| Crystal | Space group | System | Functional | Remark | Result |
|---|---|---|---|---|---|
| amorphous ternary oxide containing gallium and zinc in a mole ratio of 1 to 1 | - | Zn atom (bonded to 4 O at 1.87 to 2.28 Å), defect-free quenched configuration #4 | r²SCAN with semicore states | such values missed their lab check; a learned potential made the glass | quadrupole coupling C_Q of ⁶⁷Zn 38.3 MHz |
| monoclinic HfO2 | P21/c | Sn on Hf's site next to Zr on Hf's site, charge -2 | DFT (r2SCAN) | such values missed their lab check | initial-state O 1s binding-energy shift from the perfect crystal (one atom 4.2 Å from the defect's centre) -0.54 eV; initial-state O 1s binding-energy shift from the perfect crystal (one atom 4.3 Å from the defect's centre) -0.62 eV; initial-state O 1s binding-energy shift from the perfect crystal (one atom 5.9 Å from the defect's centre) -0.54 eV |
| amorphous ternary oxide containing indium and gallium in a mole ratio of 1 to 5 | - | Ga atom (bonded to 4 O; 3.69 Å from the defect) at an O vacancy (charge 0; the missing O was bonded to 3 Ga; nearest metals Ga at 1.4 Å, Ga at 1.7 Å, Ga at 2.8 Å, Ga at 3.1 Å and Ga at 3.3 Å) | LAK on r²SCAN geometries | such values missed their lab check; a learned potential made the glass; includes a lasting rearrangement of the glass | quadrupole coupling C_Q of ⁷¹Ga 13.9 MHz |
| B on Si's site near the interface of pseudomorphic Si0.75Ge0.25 on Si(001) | - | 7.5 Å into the Si from interface 1 | hybrid DFT (HSE06) | one site in one model; shallow levels aren't counted | stable charge across the gap of Si0.75Ge0.25 -1 e |
| Mn interstitial in hydrogenated amorphous silicon nitride (a-SiN:H, 20 at.% H) | - | q = +1, midgap Fermi level, mean over the most stable site in each supercell | HSE06 on r²SCAN geometries | not checked against measurements; the glass is a bond-switching model; charge or spin leaves the guest in some cells; the guest binds to a flaw of the glass in some cells | solution energy (against a free Mn atom) -1.26 eV |
| β-Si₃N₄(0001) functionalized with 6.0 NH₂ and 6.0 NH per square nanometer | - | reaction N-H* + B(OMe)3 → N-B(OMe)2* + MeOH (first ligand exchange), simulation box cross-sectional area: 1.50 nm2 | r²SCAN+rVV10 | - | length of the new B-N bond in the product 1.42 Å |
| wurtzite GaN | P6₃mc, No. 186 | defect pair of a zinc-for-gallium substitution and a calcium-for-gallium substitution, charge-state-specific ground-state geometry | DFT (r2SCAN) | not checked against measurements | relaxation volume (charge -1, Fermi level at the valence band top) 11.9 Å³; relaxation volume (charge -1, Fermi level at the conduction band bottom) 6.2 Å³; slope of the formation energy with tensile biaxial strain in the (001) plane (charge -1, Fermi level at the valence band top) -247 meV/%; slope of the formation energy with tensile strain under uniaxial stress along [100] (charge -1, Fermi level at the valence band top, minimum over orientations) -84 meV/%; slope of the formation energy with tensile strain under uniaxial stress along [100] (charge -1, Fermi level at the valence band top, maximum over orientations) -83 meV/% |
| breaking of the Ga-O bond in a cluster model of Ga₂O₃, GaCl₂(H₂O)-OGa(OH)₂(H₂O), on reaction with HF₂⁻ in the aqueous phase | - | 1 M etchant, 3 more waters treated explicitly, bond from the metal to the incoming group forms first | ωB97M-V/SMD//B3LYP-D4 | this method missed its lab check; includes the metal's uptake of water; the metal may hold too few waters; forms with a further bridge, which can be much lower, were left out | electronic energy of the product complex relative to the separated reactants -96.5 kJ/mol |
| CuAu-I ordered In₀.₅Ga₀.₅As | - | defect pair of a hydrogen interstitial and a sulfur-for-arsenic substitution, In and Ga in alternate (001) planes (the real alloy is mostly random), charge 0, Cs symmetry, local vibrational mode: the 2nd highest of 5, a bend or wag of H across its bond to Ga | RPBE at r²SCAN's lattice | - | harmonic wavenumber (64-site cell, one k-point) 749 cm-1 |
| amorphous multicomponent oxide with In, Ga and Zn cations in a mole ratio of 1:3:6 | - | Zn atom (neighbours O at 1.92, 1.95, 2.15 and 2.37 Å; nearest metal In at 2.81 Å; 1.94 Å from the defect) at an O vacancy with one H 2.8 Å away (charge 0; as H on metal; the missing O was bonded to 2 In, 1 Ga and 1 Zn; the metals nearest to the vacant site are In at 1.2 Å, Zn at 1.9 Å, Ga at 2.5 Å, In at 3.2 Å and Zn at 3.4 Å) | HSE06 on r²SCAN geometries | not checked against measurements; a learned potential made the glass; it may ionize in a larger cell; the isotropic part lacks core polarization; this form is never the stable one in HSE06 | isotropic ⁶⁷Zn hyperfine coupling 132 MHz; principal ⁶⁷Zn hyperfine value (smallest in size) 125 MHz; principal ⁶⁷Zn hyperfine value (middle in size) 129 MHz; principal ⁶⁷Zn hyperfine value (largest in size) 143 MHz |
| H_i in the interfacial region of GeO₂ on Ge(110) | - | depth 7.7 Å in Ge (interface 1), bonded to 2 Ge in charge state +1 and to 1 Ge in charge state -1 | hybrid DFT (HSE06) | one site in one model | net spin moment (charge state +1) 0.00 μB; length of the H atom's shortest bond, to Ge (charge state +1) 1.666 Å; intrinsic atomic orbital (IAO) charge of the H atom (charge state +1) -0.09 e |
| reaction Al(N(CH3)2)(C2H5)* → Al(N(CH3)2)* + C2H5* on Al-terminated D023-ZrAl3(110) | - | - | harmonic transition-state theory on r²SCAN+rVV10//rev-vdW-DF2 | the same calculation in rev-vdW-DF2 missed its lab check on barriers | log10 of the forward rate constant in s⁻¹ (200 °C) 4.6; log10 of the forward rate constant in s⁻¹ (300 °C) 6.0; log10 of the forward rate constant in s⁻¹ (400 °C) 7.0; log10 of the backward rate constant in s⁻¹ (300 °C, per site at unit coverages) 11.3 |
| amorphous SiO2 with 4.1 OH per nm² | - | band of the twist of CH2 bonded to C and N (mixed with the rock of CH3 bonded to C; the lower in wavenumber of 2 such; one mode per cell) at the reacting site before the step O-H* + (O)2Hf(NEtMe)2* → (O)3Hf(NEtMe)* + HNEtMe (earlier: Hf(NEtMe)4 binds at O-H and loses NEtMe as HNEtMe, then the grafted group loses NEtMe as HNEtMe to another O-H), 1.5 nm² cell | DFT (PBEsol) | such values missed their lab check in r2SCAN+rVV10; one small patch, and a learned potential made the glass | harmonic wavenumber 1229 cm-1 |
| pristine ruthenium (0001) substrate | - | O atom (bonded to C and Hf, and to Ru of the surface) of intact adsorbed Hf(MeCp)2Me(OMe), adsorption density 0.63 nm⁻² | RPBE ΔSCF on r²SCAN+rVV10 geometries | not checked against measurements; partly dissociated, with a bond stretched by over 18%; at best metastable, as a reacted form is lower | core-level O 1s binding-energy shift (relative to O bonded to C and Hf in gaseous Hf(MeCp)2Me(OMe), after adding the adsorbate-free surface's work function) 0.23 eV |
| amorphous InGaZnO4 (cooled at 3 K/ps) | - | Ga atom (bonded to 4 O; 3.40 Å from the defect) at an O vacancy holding one H (charge -1; as H on metal; the missing O was bonded to 1 In, 1 Ga and 2 Zn; nearest metals Zn at 1.3 Å, Ga at 1.9 Å, Zn at 1.9 Å, In at 2.6 Å and Ga at 3.2 Å) | HSE06 on r²SCAN geometries | such values missed their lab check; a learned potential made the glass; it may ionize in a larger cell; metals trap two of the electrons, and in HSE06 such forms are almost never as stable as charge +1 | quadrupole coupling C_Q of ⁷¹Ga 11.1 MHz |
| the reaction HCOOH* → HCO* + OH* on Mo(110) precovered with 10.7 CO per nm² | - | 1.12 nm² cell | harmonic transition-state theory on rev-vdW-DF2 | this method missed its lab check on clean surfaces' barriers; the barrier may be too high, as the path starts above the reactants' lowest state | log10 of the forward rate constant in s⁻¹ (200 °C) 5.2; log10 of the forward rate constant in s⁻¹ (300 °C) 6.6; log10 of the forward rate constant in s⁻¹ (400 °C) 7.5; log10 of the backward rate constant in s⁻¹ (300 °C, per site at unit coverages) -3.0 |